Calculated properties

When In2BiPO8 (Immm) is calculated with HSE06, the ΔHf is -1.35 eV atom⁻¹.
When monoclinic Ta2NbCN2 (Cm) is calculated with r²SCAN, the ΔHf is -1.01 eV atom⁻¹.
We ran r²SCAN on orthorhombic LaAg2Au2 (Immm) and found that its ΔHf is -0.46 eV atom⁻¹.
When chalcopyrite ZnSnN2 (I-42d) is calculated with PBEsol+SOC, the ΔHf is -0.05 eV atom⁻¹.
We ran LDA on cubic Ti3GaB (Pm-3m) and found that its ΔHf is -0.46 eV atom⁻¹.
When trigonal Zr2CN (P3m1) is calculated with PET-MAD-S 1.6 (machine-learned potential), the ΔHf is -1.57 eV atom⁻¹.
When ScAgGa (Imm2) is calculated with GGA-PBEsol, the ΔHf is -0.50 eV atom⁻¹.
When rhombohedral Ba2MgRh (R3m) is calculated with GGA-PBEsol, the ΔHf is -0.16 eV atom⁻¹.
We ran LDA on tetragonal Al2CTe (I-42d) and found that its ΔHf is -0.19 eV atom⁻¹.
We ran optB86b-vdW on Ba3CoO6 (C2/m) (remark: doubtful: it includes the strain energy of another functional's geometry) and found that its ΔHf is -2.10 eV atom⁻¹.
When trigonal TiPtTe4 (P-3m1) is calculated with r2SCAN+D3(BJ)-ATM, the ΔHf is -0.62 eV atom⁻¹.
When monoclinic In3Al2SbSe6 (C2/m) is calculated with r2SCAN+SOC (remark: doubtful: it includes the strain energy of another functional's geometry), the ΔHf is -0.54 eV atom⁻¹.
When orthorhombic LaYGe2 (Amm2) is calculated with GGA-PBEsol, the ΔHf is -0.89 eV atom⁻¹.
When rhombohedral TaSi3CGe3 (R3m) is calculated with HSE06, the ΔHf is 0.25 eV atom⁻¹.
When trigonal BaCaZn2Sn2 (P-3m1) is calculated with LDA, the ΔHf is -0.57 eV atom⁻¹.
We ran BEEF-vdW on tetragonal YZnGa5 (P4/mmm) and found that its ΔHf is -0.25 eV atom⁻¹.